Relaxed structures from a DFT study of Sr on La's site next to interstitial H in La2O3 (P-3m1)

They can include metastable forms and reference structures, such as a clean host or a free molecule. Learned potentials proposed many of the starting structures, and made any amorphous part.

A periodic cell (HLa47O72Sr), relaxed in HSE06:
121
Lattice="0 13.5758 0 11.757 -6.7879 0 0 -6.7879 -12.2783" pbc="T T T"
O 11.754 -11.316 -11.397
O 5.867 -7.914 -11.377
O 9.811 -7.886 -11.371
O 3.905 -4.566 -11.353
O 7.837 -4.529 -11.372
O 1.932 -1.115 -11.365
O 9.828 -1.131 -11.373
O 4.003 2.21 -11.445
O 0.03 2.261 -11.383
O 7.857 2.326 -11.383
O 1.986 5.633 -11.39
O 5.84 -1.174 -11.285
La 7.843 -2.263 -10.753
La 5.94 1.087 -10.792
La 11.743 -9.051 -10.721
La 7.843 -8.996 -10.686
La 1.942 -5.686 -10.724
La 5.875 -5.656 -10.714
La 9.818 -5.63 -10.721
La 3.871 -2.292 -10.72
La 2.003 1.136 -10.734
La 9.803 1.136 -10.731
La 0.028 4.518 -10.713
La 3.944 4.486 -10.737
O 7.855 0.041 -9.256
O 9.81 -10.16 -9.209
O 3.917 -6.817 -9.172
O 7.829 -6.797 -9.187
O 11.749 -6.771 -9.175
O 5.868 -3.46 -9.167
O 1.933 -3.397 -9.203
O 9.819 -3.405 -9.22
O 3.882 0.03 -9.182
O 2.015 3.37 -9.24
O 5.872 3.414 -9.199
O 0.023 6.79 -9.233
La 9.787 -7.909 -7.675
La 3.914 -4.52 -7.705
La 7.816 -4.525 -7.692
La 1.943 -1.111 -7.691
La 5.858 -1.132 -7.718
La 9.808 -1.137 -7.707
La 0.003 2.257 -7.709
La 3.927 2.251 -7.695
La 7.838 2.251 -7.719
La 5.866 5.646 -7.677
La 1.984 5.663 -7.689
La 0.005 9.064 -7.685
O 3.906 -2.254 -7.051
O 7.834 -2.257 -7.062
O 9.806 1.124 -7.056
O 0.011 4.526 -7.062
O 11.737 -9.037 -7.013
O 5.86 -5.664 -7.009
O 9.796 -5.642 -7.028
O 1.951 1.142 -7.02
O 5.888 1.123 -7.048
O 3.925 4.52 -7
O 7.833 4.508 -7.028
O 1.96 7.92 -7.031
O 3.917 -4.502 -5.253
O 11.75 -4.512 -5.263
O 5.868 -1.134 -5.278
O 9.804 -1.137 -5.271
O 7.849 2.242 -5.279
O 1.952 5.652 -5.258
O 9.755 -7.895 -5.219
O 7.822 -4.535 -5.238
O 1.951 -1.123 -5.246
O 3.916 2.251 -5.247
O 11.75 2.27 -5.25
O 5.889 5.662 -5.211
La 11.74 -9.043 -4.583
La 5.825 -5.64 -4.616
La 9.829 -5.621 -4.617
La 3.909 -2.241 -4.599
La 7.824 -2.248 -4.611
La 1.954 1.141 -4.589
La 5.88 1.135 -4.594
La 9.804 1.124 -4.603
La 0.008 4.533 -4.604
La 3.914 4.52 -4.576
La 7.825 4.455 -4.605
La 1.963 7.917 -4.585
O 11.747 -6.778 -3.084
O 9.776 -3.376 -3.057
O 5.915 -3.332 -3.067
O 3.922 -0.029 -3.055
O 7.848 -0.002 -3.091
O 11.74 0.005 -3.065
O 5.883 3.301 -3.121
O 1.924 3.373 -3.098
O 9.8 3.401 -3.092
O 3.824 6.817 -3.133
O 7.889 6.78 -3.115
O 1.952 10.19 -3.073
H 7.34 7.012 -2.352
La 1.989 -1.163 -1.554
La 5.865 -1.109 -1.552
La 0.004 2.257 -1.552
La 0.036 9.047 -1.552
La 3.99 9 -1.579
La 7.901 -4.343 -1.506
La 9.82 -1.078 -1.55
La 3.9 2.229 -1.537
La 7.838 2.279 -1.542
Sr 5.759 5.49 -1.505
La 9.842 5.625 -1.509
La 1.945 5.653 -1.544
O 6.045 7.873 -1.059
O 9.777 -5.658 -0.908
O 3.938 -2.301 -0.903
O 11.742 -2.264 -0.893
O 1.946 1.103 -0.894
O 5.877 1.141 -0.879
O 9.815 1.164 -0.888
O 7.894 4.515 -0.886
O 1.993 7.923 -0.898
O 0.021 11.303 -0.881
O 7.852 -2.167 -0.848
O 3.783 4.434 -0.846

A periodic cell (HLa47O72Sr, charge -2), relaxed in HSE06:
121
Lattice="0 13.5758 0 11.757 -6.7879 0 0 -6.7879 -12.2783" pbc="T T T"
O 11.738 -11.317 -11.402
O 5.882 -7.922 -11.369
O 9.804 -7.932 -11.386
O 3.849 -4.645 -11.355
O 7.939 -4.59 -11.359
O 1.904 -1.096 -11.399
O 9.796 -1.133 -11.364
O 0.013 2.265 -11.39
O 3.916 2.281 -11.405
O 7.838 2.267 -11.39
O 1.954 5.656 -11.388
O 5.948 -1.014 -11.35
La 5.882 -5.591 -10.791
Sr 3.961 -2.289 -10.778
La 7.777 -2.311 -10.789
La 7.837 -9.041 -10.72
La 1.921 -5.666 -10.726
La 9.849 -5.684 -10.719
La 0.027 -2.272 -10.733
La 11.748 -2.266 -10.721
La 1.984 1.123 -10.735
La 9.781 1.123 -10.726
La 5.868 1.169 -10.724
La 3.919 4.542 -10.722
O 9.772 -10.19 -9.186
O 3.902 -6.843 -9.157
O 7.866 -6.836 -9.173
O 5.978 -3.468 -9.188
O 1.842 -3.443 -9.154
O 9.847 -3.41 -9.186
O 0.013 0.005 -9.196
O 11.733 -0.009 -9.208
O 1.973 3.415 -9.194
O 5.874 3.418 -9.193
O 7.857 0.05 -9.15
O 3.911 0.139 -9.142
La 9.779 -7.925 -7.684
La 3.921 -4.532 -7.729
La 7.824 -4.529 -7.713
La 11.749 -4.524 -7.686
La 1.959 -1.121 -7.721
La 5.888 -1.112 -7.725
La 9.8 -1.128 -7.705
La 3.918 2.25 -7.67
La 7.852 2.253 -7.67
La 1.979 5.646 -7.681
La 5.871 5.648 -7.683
La 0.014 9.062 -7.691
O 3.926 -2.256 -7.099
O 7.84 -2.256 -7.051
O 11.75 -9.038 -7.029
O 5.868 -5.675 -7.03
O 9.792 -5.665 -7.035
O 1.953 1.141 -7.009
O 5.888 1.134 -7.002
O 9.804 1.13 -7.011
O 0.008 4.524 -7.028
O 3.919 4.521 -6.982
O 7.832 4.518 -6.997
O 1.972 7.91 -7.034
O 3.925 -4.502 -5.3
O 7.823 -4.522 -5.27
O 11.739 -4.536 -5.258
O 1.964 -1.129 -5.286
O 5.879 -1.139 -5.285
O 9.8 -1.135 -5.263
O 0.013 9.054 -5.252
O 9.796 -7.919 -5.244
O 3.928 2.262 -5.205
O 7.846 2.256 -5.221
O 5.874 5.645 -5.215
O 1.96 5.658 -5.237
La 5.861 -5.664 -4.583
La 9.771 -5.653 -4.602
La 0.007 -2.264 -4.602
La 7.844 -2.259 -4.613
La 3.912 -2.247 -4.625
La 1.958 1.139 -4.573
La 5.886 1.113 -4.568
La 9.809 1.127 -4.577
La 0.003 4.51 -4.593
La 7.842 4.523 -4.563
La 1.987 7.929 -4.6
La 3.905 4.529 -4.548
O 3.881 6.89 -3.154
O 5.871 -3.405 -3.076
O 9.778 -3.402 -3.097
O 3.915 -0.078 -3.118
O 7.846 -0.065 -3.112
O 0.024 -0.003 -3.075
O 11.727 0.011 -3.072
O 1.865 3.386 -3.142
O 5.926 3.369 -3.064
O 9.857 3.404 -3.099
O 7.881 6.826 -3.105
O 1.975 10.204 -3.104
La 7.834 -4.552 -1.559
La 5.879 -1.198 -1.568
La 1.984 -1.118 -1.559
La 9.774 -1.126 -1.558
La 0.014 2.268 -1.568
La 11.735 2.276 -1.561
La 1.896 5.695 -1.553
La 9.855 5.683 -1.567
La 3.921 9.041 -1.569
La 4.003 2.31 -1.455
La 7.769 2.3 -1.493
La 5.887 5.566 -1.454
O 3.817 4.59 -1.069
O 9.803 -5.649 -0.895
O 3.912 -2.27 -0.886
O 7.844 -2.286 -0.889
O 11.728 -2.271 -0.908
O 5.893 0.999 -0.947
O 1.964 1.142 -0.925
O 9.796 1.129 -0.913
O 7.962 4.574 -0.94
O 5.872 7.911 -0.921
O 1.951 7.951 -0.912
O 0.022 11.317 -0.89
H 5.903 3.38 -0.128

A periodic cell (HLa47O72Sr), relaxed in DD-r2SCAN (22.5% exact exchange):
121
Lattice="0 13.59 0 11.7693 -6.795 0 0 -6.795 -12.2225" pbc="T T T"
O 3.997 2.216 -11.385
O 11.761 -11.33 -11.341
O 5.872 -7.923 -11.318
O 9.816 -7.897 -11.313
O 3.907 -4.57 -11.294
O 7.842 -4.531 -11.318
O 1.931 -1.117 -11.305
O 9.836 -1.134 -11.317
O 0.024 2.262 -11.322
O 7.861 2.325 -11.326
O 1.984 5.64 -11.33
O 5.843 -1.175 -11.233
La 11.752 -9.061 -10.665
La 1.942 -5.689 -10.667
La 5.878 -5.662 -10.658
La 9.822 -5.638 -10.665
La 3.876 -2.292 -10.662
La 7.844 -2.264 -10.699
La 1.998 1.135 -10.678
La 5.937 1.088 -10.738
La 9.808 1.135 -10.678
La 0.024 4.522 -10.656
La 3.945 4.494 -10.68
La 7.847 -9.01 -10.63
O 9.815 -10.175 -9.165
O 1.93 -3.404 -9.159
O 9.822 -3.409 -9.173
O 7.859 0.031 -9.208
O 2.009 3.377 -9.189
O 5.876 3.411 -9.157
O 0.015 6.797 -9.185
O 3.921 -6.823 -9.132
O 7.837 -6.799 -9.143
O 11.758 -6.783 -9.134
O 5.876 -3.457 -9.128
O 3.89 0.026 -9.144
La 3.916 -4.529 -7.672
La 7.825 -4.532 -7.659
La 1.943 -1.117 -7.66
La 5.864 -1.136 -7.69
La 9.814 -1.139 -7.677
La 0.002 2.259 -7.676
La 3.93 2.253 -7.663
La 7.843 2.253 -7.687
La 1.983 5.665 -7.657
La 0.001 9.069 -7.655
La 9.796 -7.919 -7.642
La 5.871 5.654 -7.643
O 11.747 -9.048 -6.983
O 5.865 -5.67 -6.977
O 9.807 -5.65 -6.995
O 3.907 -2.261 -7.023
O 7.84 -2.262 -7.028
O 1.952 1.139 -6.993
O 5.892 1.122 -7.017
O 9.811 1.124 -7.025
O 0.008 4.529 -7.031
O 3.929 4.524 -6.971
O 7.839 4.513 -6.998
O 1.96 7.926 -7.001
O 9.764 -7.906 -5.185
O 3.919 -4.512 -5.221
O 7.831 -4.544 -5.201
O 11.763 -4.519 -5.231
O 1.952 -1.128 -5.218
O 5.871 -1.139 -5.248
O 9.811 -1.138 -5.241
O 7.853 2.244 -5.245
O 3.918 2.252 -5.219
O 11.76 2.269 -5.221
O 1.952 5.655 -5.226
O 5.896 5.668 -5.181
La 11.752 -9.056 -4.555
La 5.831 -5.649 -4.577
La 9.84 -5.629 -4.585
La 7.831 -2.251 -4.584
La 3.912 -2.248 -4.571
La 1.957 1.139 -4.561
La 5.882 1.131 -4.567
La 9.811 1.124 -4.575
La 0.004 4.537 -4.574
La 7.83 4.46 -4.573
La 1.96 7.923 -4.557
La 3.918 4.524 -4.544
O 11.763 -6.791 -3.065
O 5.916 -3.343 -3.051
O 7.85 -0.004 -3.073
O 11.751 0.005 -3.051
O 5.879 3.309 -3.101
O 1.928 3.377 -3.077
O 9.812 3.399 -3.073
O 3.834 6.814 -3.11
O 7.897 6.785 -3.099
O 1.954 10.196 -3.058
O 9.789 -3.376 -3.044
O 3.923 -0.026 -3.043
H 7.38 6.989 -2.315
La 1.987 -1.162 -1.55
La 3.986 9.011 -1.573
La 7.899 -4.352 -1.506
La 5.869 -1.11 -1.547
La 9.826 -1.083 -1.546
La 3.902 2.234 -1.534
La 0.001 2.259 -1.549
La 7.841 2.283 -1.539
Sr 5.755 5.502 -1.506
La 9.854 5.627 -1.509
La 1.945 5.657 -1.54
La 0.03 9.054 -1.548
O 6.042 7.882 -1.049
O 9.78 -5.666 -0.913
O 3.939 -2.301 -0.901
O 11.751 -2.268 -0.89
O 1.945 1.105 -0.891
O 5.88 1.141 -0.876
O 9.819 1.163 -0.887
O 7.894 4.528 -0.894
O 1.989 7.931 -0.895
O 0.02 11.313 -0.878
O 7.855 -2.174 -0.847
O 3.785 4.44 -0.842

A periodic cell (HLa47O72Sr, charge -2), relaxed in DD-r2SCAN (22.5% exact exchange):
121
Lattice="0 13.59 0 11.7693 -6.795 0 0 -6.795 -12.2225" pbc="T T T"
O 11.75 -11.329 -11.344
O 5.888 -7.929 -11.315
O 9.814 -7.941 -11.33
O 3.851 -4.649 -11.297
O 7.949 -4.594 -11.3
O 1.909 -1.099 -11.342
O 9.807 -1.135 -11.311
O 5.952 -1.012 -11.293
O 0.015 2.267 -11.333
O 3.92 2.283 -11.346
O 7.848 2.271 -11.333
O 1.956 5.659 -11.33
La 7.845 -9.049 -10.666
La 1.925 -5.673 -10.669
La 9.858 -5.69 -10.663
La 5.887 -5.596 -10.737
La 0.027 -2.274 -10.678
Sr 3.966 -2.291 -10.724
La 7.784 -2.309 -10.735
La 11.76 -2.27 -10.667
La 1.986 1.121 -10.68
La 9.791 1.124 -10.671
La 5.875 1.169 -10.667
La 3.924 4.547 -10.667
O 0.012 0.003 -9.153
O 11.747 -0.01 -9.162
O 9.788 -10.199 -9.145
O 3.91 -6.846 -9.12
O 7.872 -6.836 -9.135
O 5.975 -3.461 -9.142
O 1.857 -3.442 -9.11
O 9.852 -3.41 -9.144
O 7.867 0.042 -9.116
O 3.914 0.124 -9.101
O 1.973 3.415 -9.148
O 5.882 3.422 -9.15
La 9.794 -7.934 -7.653
La 3.925 -4.533 -7.703
La 7.834 -4.533 -7.682
La 11.766 -4.529 -7.655
La 1.966 -1.125 -7.694
La 5.89 -1.117 -7.699
La 9.807 -1.13 -7.675
La 5.877 5.658 -7.654
La 0.012 9.069 -7.66
La 3.922 2.256 -7.639
La 7.857 2.258 -7.64
La 1.979 5.653 -7.648
O 3.931 -2.26 -7.061
O 11.764 -9.049 -7
O 5.876 -5.677 -7.002
O 9.806 -5.671 -7.006
O 7.847 -2.259 -7.021
O 1.957 1.141 -6.981
O 5.894 1.135 -6.978
O 9.812 1.132 -6.984
O 0.007 4.529 -6.997
O 3.923 4.528 -6.956
O 7.842 4.525 -6.971
O 1.972 7.918 -7.006
O 3.927 -4.51 -5.268
O 1.967 -1.132 -5.254
O 5.885 -1.139 -5.253
O 9.809 -7.927 -5.213
O 7.835 -4.527 -5.241
O 11.754 -4.538 -5.227
O 9.809 -1.136 -5.233
O 3.932 2.265 -5.182
O 7.852 2.26 -5.197
O 1.961 5.664 -5.205
O 5.881 5.653 -5.191
O 0.011 9.064 -5.223
La 5.87 -5.671 -4.556
La 9.786 -5.659 -4.574
La 0.009 -2.265 -4.575
La 3.919 -2.254 -4.598
La 7.85 -2.262 -4.587
La 0.001 4.518 -4.565
La 1.986 7.937 -4.573
La 1.963 1.139 -4.545
La 5.891 1.117 -4.542
La 9.815 1.13 -4.55
La 3.913 4.533 -4.516
La 7.849 4.53 -4.535
O 5.878 -3.408 -3.066
O 9.791 -3.404 -3.08
O 3.918 -0.065 -3.097
O 7.856 -0.053 -3.093
O 0.023 -0.002 -3.063
O 11.741 0.012 -3.061
O 1.881 3.386 -3.117
O 5.926 3.377 -3.06
O 9.858 3.403 -3.081
O 7.88 6.83 -3.089
O 3.894 6.885 -3.129
O 1.975 10.211 -3.086
La 7.843 -4.555 -1.557
La 5.885 -1.194 -1.566
La 1.986 -1.12 -1.555
La 9.786 -1.127 -1.556
La 0.014 2.27 -1.563
La 11.75 2.277 -1.558
La 1.904 5.697 -1.551
La 9.862 5.687 -1.565
La 3.925 9.051 -1.564
La 4.002 2.311 -1.456
La 7.782 2.301 -1.492
La 5.89 5.577 -1.454
O 3.823 4.593 -1.064
O 9.813 -5.655 -0.896
O 3.918 -2.272 -0.886
O 7.852 -2.286 -0.89
O 11.742 -2.274 -0.908
O 5.899 1.002 -0.949
O 1.964 1.14 -0.921
O 9.808 1.13 -0.911
O 7.968 4.58 -0.944
O 5.879 7.923 -0.918
O 1.955 7.957 -0.911
O 0.022 11.328 -0.89
H 5.909 3.384 -0.117

A periodic cell (HLa47O72Sr), relaxed in r2SCAN:
121
Lattice="0 13.632 0 11.8057 -6.816 0 0 -6.816 -12.2535" pbc="T T T"
O 11.797 -11.365 -11.369
O 4.013 2.22 -11.416
O 0.026 2.269 -11.352
O 7.886 2.335 -11.355
O 1.99 5.657 -11.359
O 5.889 -7.948 -11.346
O 9.847 -7.921 -11.341
O 3.918 -4.585 -11.323
O 7.867 -4.547 -11.345
O 5.86 -1.18 -11.263
O 1.937 -1.12 -11.334
O 9.866 -1.137 -11.345
La 5.959 1.091 -10.763
La 11.788 -9.09 -10.69
La 7.872 -9.036 -10.654
La 1.947 -5.708 -10.692
La 5.897 -5.68 -10.683
La 9.853 -5.655 -10.689
La 3.887 -2.3 -10.688
La 7.869 -2.272 -10.723
La 2.006 1.139 -10.704
La 9.839 1.139 -10.702
La 0.024 4.536 -10.681
La 3.957 4.506 -10.706
O 9.847 -10.206 -9.188
O 3.933 -6.845 -9.153
O 7.861 -6.821 -9.166
O 11.795 -6.803 -9.155
O 5.893 -3.469 -9.15
O 1.935 -3.414 -9.182
O 9.853 -3.42 -9.197
O 3.902 0.026 -9.166
O 7.882 0.033 -9.234
O 2.018 3.385 -9.216
O 5.894 3.421 -9.179
O 0.016 6.818 -9.209
La 9.826 -7.943 -7.663
La 3.928 -4.543 -7.693
La 7.848 -4.546 -7.68
La 1.948 -1.12 -7.681
La 5.881 -1.14 -7.711
La 9.845 -1.143 -7.698
La 0.002 2.265 -7.698
La 3.943 2.258 -7.685
La 7.867 2.26 -7.708
La 1.989 5.683 -7.678
La 5.888 5.671 -7.665
La 0.001 9.098 -7.676
O 11.783 -9.076 -7
O 5.883 -5.688 -6.995
O 9.836 -5.667 -7.012
O 3.919 -2.268 -7.04
O 7.865 -2.268 -7.047
O 1.958 1.143 -7.01
O 5.91 1.125 -7.035
O 9.842 1.128 -7.044
O 0.008 4.542 -7.05
O 3.94 4.537 -6.989
O 7.863 4.526 -7.016
O 1.966 7.95 -7.018
O 5.889 -1.142 -5.262
O 9.842 -1.142 -5.255
O 7.877 2.251 -5.26
O 9.793 -7.93 -5.198
O 7.854 -4.556 -5.215
O 3.931 -4.526 -5.233
O 11.798 -4.533 -5.244
O 1.957 -1.131 -5.231
O 3.93 2.258 -5.231
O 11.797 2.276 -5.233
O 1.958 5.673 -5.24
O 5.913 5.684 -5.197
La 11.788 -9.083 -4.564
La 5.849 -5.668 -4.588
La 9.869 -5.647 -4.594
La 3.924 -2.255 -4.581
La 7.855 -2.257 -4.594
La 1.962 1.142 -4.571
La 5.901 1.136 -4.577
La 9.841 1.128 -4.585
La 3.93 4.537 -4.555
La 7.853 4.474 -4.583
La 0.004 4.551 -4.584
La 1.967 7.947 -4.566
O 11.798 -6.811 -3.074
O 5.934 -3.348 -3.057
O 7.876 -0.003 -3.082
O 11.788 0.004 -3.057
O 5.899 3.321 -3.111
O 1.932 3.387 -3.086
O 9.842 3.409 -3.081
O 3.848 6.833 -3.12
O 7.916 6.801 -3.106
O 1.96 10.228 -3.066
O 9.819 -3.384 -3.05
O 3.935 -0.027 -3.049
H 7.389 7.026 -2.323
La 1.992 -1.166 -1.556
La 5.886 -1.113 -1.553
La 9.858 -1.085 -1.552
La 0 2.266 -1.554
La 4.001 9.039 -1.58
La 0.031 9.083 -1.554
La 7.927 -4.361 -1.511
La 3.913 2.239 -1.54
La 7.867 2.288 -1.544
Sr 5.776 5.516 -1.511
La 9.881 5.645 -1.513
La 1.95 5.675 -1.546
O 6.066 7.905 -1.056
O 9.811 -5.683 -0.914
O 3.951 -2.31 -0.903
O 11.788 -2.275 -0.891
O 1.95 1.108 -0.893
O 5.898 1.145 -0.879
O 9.851 1.167 -0.888
O 7.92 4.538 -0.892
O 1.998 7.956 -0.899
O 0.02 11.348 -0.88
O 7.88 -2.177 -0.848
O 3.795 4.452 -0.844

A periodic cell (HLa47O72Sr, charge -2), relaxed in r2SCAN:
121
Lattice="0 13.632 0 11.8057 -6.816 0 0 -6.816 -12.2535" pbc="T T T"
O 11.788 -11.363 -11.372
O 9.844 -7.965 -11.359
O 1.913 -1.102 -11.37
O 0.014 2.275 -11.362
O 3.933 2.289 -11.374
O 7.872 2.278 -11.362
O 1.963 5.676 -11.359
O 5.906 -7.955 -11.344
O 3.865 -4.664 -11.326
O 7.972 -4.607 -11.329
O 9.838 -1.137 -11.339
O 5.971 -1.017 -11.321
La 5.905 -5.615 -10.761
La 7.81 -2.315 -10.759
La 7.869 -9.078 -10.691
La 1.932 -5.691 -10.695
La 9.888 -5.707 -10.688
La 0.025 -2.28 -10.703
Sr 3.976 -2.297 -10.749
La 11.796 -2.276 -10.692
La 1.991 1.126 -10.705
La 9.823 1.128 -10.696
La 5.894 1.173 -10.693
La 3.936 4.56 -10.692
O 9.818 -10.23 -9.169
O 7.894 -6.857 -9.158
O 5.991 -3.471 -9.165
O 9.881 -3.42 -9.168
O 0.011 0.004 -9.177
O 11.785 -0.009 -9.187
O 1.979 3.425 -9.172
O 5.9 3.431 -9.174
O 3.923 -6.868 -9.143
O 1.867 -3.45 -9.132
O 7.892 0.043 -9.138
O 3.926 0.119 -9.123
La 9.824 -7.958 -7.675
La 3.937 -4.547 -7.723
La 7.857 -4.547 -7.704
La 11.802 -4.544 -7.677
La 1.973 -1.129 -7.715
La 5.909 -1.121 -7.72
La 9.838 -1.133 -7.697
La 3.934 2.262 -7.66
La 7.882 2.265 -7.662
La 1.985 5.67 -7.67
La 5.896 5.675 -7.675
La 0.013 9.098 -7.681
O 3.944 -2.267 -7.078
O 11.8 -9.076 -7.019
O 5.894 -5.696 -7.019
O 9.835 -5.687 -7.024
O 7.872 -2.266 -7.039
O 1.962 1.145 -7
O 5.912 1.138 -6.996
O 9.844 1.136 -7.002
O 0.007 4.543 -7.016
O 3.935 4.54 -6.974
O 7.867 4.539 -6.989
O 1.979 7.942 -7.024
O 3.94 -4.524 -5.28
O 7.857 -4.541 -5.254
O 1.973 -1.134 -5.268
O 5.904 -1.142 -5.266
O 9.839 -7.951 -5.227
O 11.791 -4.553 -5.241
O 9.84 -1.139 -5.246
O 3.944 2.271 -5.195
O 7.877 2.267 -5.21
O 1.967 5.681 -5.219
O 5.899 5.67 -5.205
O 0.012 9.092 -5.236
La 5.888 -5.69 -4.565
La 9.816 -5.676 -4.584
La 0.009 -2.272 -4.585
La 3.931 -2.261 -4.607
La 7.875 -2.269 -4.596
La 1.97 1.143 -4.554
La 5.909 1.12 -4.551
La 9.846 1.134 -4.56
La 0.001 4.531 -4.575
La 1.993 7.961 -4.582
La 3.925 4.547 -4.527
La 7.874 4.544 -4.545
O 5.896 -3.419 -3.071
O 9.821 -3.414 -3.089
O 3.931 -0.066 -3.106
O 7.88 -0.054 -3.102
O 0.023 -0.002 -3.069
O 11.777 0.012 -3.067
O 1.887 3.398 -3.127
O 5.943 3.387 -3.067
O 9.889 3.414 -3.09
O 3.905 6.904 -3.138
O 7.906 6.851 -3.098
O 1.982 10.244 -3.094
La 7.867 -4.569 -1.563
La 5.903 -1.2 -1.572
La 1.992 -1.124 -1.561
La 9.816 -1.13 -1.562
La 0.014 2.277 -1.569
La 11.786 2.284 -1.564
La 1.909 5.715 -1.557
La 9.894 5.706 -1.571
La 3.938 9.079 -1.57
La 4.016 2.319 -1.461
La 7.806 2.308 -1.497
La 5.908 5.593 -1.459
O 3.833 4.608 -1.06
O 9.843 -5.672 -0.898
O 3.929 -2.28 -0.888
O 7.877 -2.294 -0.892
O 11.777 -2.281 -0.91
O 5.918 1.004 -0.95
O 1.971 1.144 -0.924
O 9.837 1.134 -0.914
O 7.994 4.594 -0.945
O 5.897 7.947 -0.921
O 1.96 7.983 -0.913
O 0.022 11.363 -0.892
H 5.927 3.395 -0.126
